| formula | theory | remark | energy of substitutional Cl relative to the lowest-energy Cl configuration there [eV] | relative energy of the substitutional Cl–vacancy pair on Mo sites, referenced to the most stable Cl state there [eV] | excess energy of interstitial or interstitialcy Cl over the most favorable Cl state there [eV] |
|---|---|---|---|---|---|
| Cl diffusion along the Σ3 (110) twist grain boundary in bcc Mo | DFT-r2SCAN | this method missed its lab check | 0.00 | 1.33 | 1.34 |